First-principles data

We ran r2SCAN meta-GGA on trigonal NiZnSb2 (P-3m1) and found that its plasma frequency is 4.92 eV, its rms Fermi velocity is 6.93 ×10⁵ m/s, its resistivity times mean free path is 15.1 ×10⁻¹⁶ Ω m², its lowest plasma frequency is 4.49 eV, its highest plasma frequency is 5.12 eV and its resistivity times mean free path along best axis is 14.6 ×10⁻¹⁶ Ω m². We ran r2SCAN meta-GGA on Sr2GaAsN (P21/m) and found that its plasma frequency is 1.90 eV, its rms Fermi velocity is 3.61 ×10⁵ m/s, its resistivity times mean free path is 50.9 ×10⁻¹⁶ Ω m², its lowest plasma frequency is 1.10 eV, its highest plasma frequency is 2.60 eV and its resistivity times mean free path along best axis is 27.8 ×10⁻¹⁶ Ω m². When orthorhombic Cs2ScTe3 (Cmcm) is calculated with r2SCAN+rVV10, the plasma frequency is 2.76 eV, the rms Fermi velocity is 11.6 ×10⁵ m/s, the resistivity times mean free path is 74.5 ×10⁻¹⁶ Ω m², the lowest plasma frequency is 0.01 eV, the highest plasma frequency is 4.77 eV and the resistivity times mean free path along best axis is 24.8 ×10⁻¹⁶ Ω m². We ran r2SCAN meta-GGA on hexagonal LaYPd4Ge2 (P-6m2) and found that its plasma frequency is 5.08 eV, its rms Fermi velocity is 5.81 ×10⁵ m/s, its resistivity times mean free path is 12.2 ×10⁻¹⁶ Ω m², its lowest plasma frequency is 3.56 eV, its highest plasma frequency is 5.69 eV and its resistivity times mean free path along best axis is 10.3 ×10⁻¹⁶ Ω m².